{"compound": "CdZn₇Se₂Te₆", "space_group": "Pmm2", "system": "-1.6% (010) biaxial strain", "method": "MACE-MPA-0 (machine-learned potential)", "energy relative to the unstrained cell [meV/atom]": 3.887, "mean in-plane stress, positive in tension [GPa]": -1.338}
{"compound": "francium silver gallium fluoride Fr₂AgGaF₆", "space_group": "Fm-3m", "system": "+0.75% (111) biaxial strain", "method": "r2SCAN+D3(BJ)-ATM", "energy relative to the unstrained cell [meV/atom]": 0.464, "mean in-plane stress, positive in tension [GPa]": 0.564}
{"compound": "Na2GeBr2Cl2", "space_group": "Cmmm", "system": "+3% uniaxial strain along [010]", "method": "AM05", "energy relative to the unstrained cell [meV/atom]": 1.713, "uniaxial stress, positive in tension [GPa]": 0.721}
{"compound": "MgAg2GeSe4", "space_group": "I-4", "system": "+1.6% uniaxial strain along [100]", "method": "LDA", "energy relative to the unstrained cell [meV/atom]": 0.522, "uniaxial stress, positive in tension [GPa]": 0.444}
{"compound": "ordered CdS₀.₆Te₀.₄", "space_group": "I-4m2", "system": "-0.75% uniaxial strain parallel to [001]", "method": "PBEsol", "energy relative to the unstrained cell [meV/atom]": 0.112, "uniaxial stress, positive in tension [GPa]": -0.169}
{"compound": "strontium copper oxide SrCu₂O₂", "space_group": "I4₁/amd", "system": "-2% uniaxial strain parallel to [001]", "method": "optB86b-vdW", "energy relative to the unstrained cell [meV/atom]": 2.666, "uniaxial stress, positive in tension [GPa]": -2.932}
{"compound": "weberite-type La₃TaO₇", "space_group": "Cmcm", "system": "+1% uniaxial strain parallel to [100]", "method": "r2SCAN", "energy relative to the unstrained cell [meV/atom]": 0.842, "uniaxial stress, positive in tension [GPa]": 1.804}
{"compound": "francium lithium sulfide FrLi₃S₂", "space_group": "P-3m1", "system": "under biaxial strain of +2% in the (10-10) plane, other dimensions fixed", "method": "r2SCAN+D4+SOC", "energy relative to the unstrained cell [meV/atom]": 1.491, "mean in-plane stress, positive in tension [GPa]": 0.342}
{"compound": "AlB₄N₅", "space_group": "Imm2", "system": "-1% (001) biaxial strain", "method": "r2SCAN", "energy relative to the unstrained cell [meV/atom]": 3.178, "mean in-plane stress, positive in tension [GPa]": -7.230}
{"compound": "Ir-Rh-Pt compound IrRhPt₁₀", "space_group": "C2/m", "system": "+4.5% (001) biaxial strain", "method": "PBEsol", "remark": "doubtful", "energy relative to the unstrained cell [meV/atom]": 45.59}
{"compound": "calcium tin oxide Ca₂SnO₄", "space_group": "Pbam", "system": "+3% (001) biaxial strain", "method": "r2SCAN", "energy relative to the unstrained cell [meV/atom]": 18.74, "mean in-plane stress, positive in tension [GPa]": 7.365}
{"compound": "Rb4I3BrF4", "space_group": "Amm2", "system": "+1% uniaxial strain along [001]", "method": "r2SCAN", "energy relative to the unstrained cell [meV/atom]": 0.446, "uniaxial stress, positive in tension [GPa]": 0.477}
{"compound": "hafnium germanide Hf₂Ge", "space_group": "I4/mcm", "system": "-1% uniaxial strain parallel to [110]", "method": "PET-MAD-S 1.6 (machine-learned potential)", "energy relative to the unstrained cell [meV/atom]": 1.293, "uniaxial stress, positive in tension [GPa]": -2.081}
{"compound": "Rh3NiGa2", "space_group": "P-3m1", "system": "+1.5% shear strain between [0001] and [11-20]", "method": "PET-OMat-S (machine-learned potential)", "energy relative to the unstrained cell [meV/atom]": 0.672, "shear stress [GPa]": 1.058}
{"compound": "AgCuCdSiSe₄", "space_group": "I-4", "system": "+2.4% uniaxial strain parallel to [110]", "method": "SevenNet-0 (machine-learned potential)", "energy relative to the unstrained cell [meV/atom]": 1.805, "uniaxial stress, positive in tension [GPa]": 0.977}
{"compound": "vanadium boride V₃B₄", "space_group": "Immm", "system": "-2% uniaxial strain parallel to [100]", "method": "PET-OMat-S (machine-learned potential)", "energy relative to the unstrained cell [meV/atom]": 6.135, "uniaxial stress, positive in tension [GPa]": -11.42}